When Pb2CGe (space group P-4m2) is calculated with PET-OMAD-S (machine-learned potential), the compression modulus is 58 GPa.

We ran DFT-PBEsol on Mo2Si5C7 (space group No. 160) (under biaxial strain of +3% in the (0001) plane) and found that its mean atomic volume is 11.5 Å^3/atom.